Calculated properties

Calculations on tetragonal Fr2NbSeCl5 (I4mm, no. 107) with HSE06 yield a calculated direct band gap of 2.870 eV and a hole effective mass m_h* harmonically averaged over directions of 1.834 m_0.

With LAK, we obtain for Mg2CaBN3 (P63/mmc) (remark: doubtful: the gap is so narrow that the bands may be crossed or inverted) a calculated direct band gap of 1.129 eV.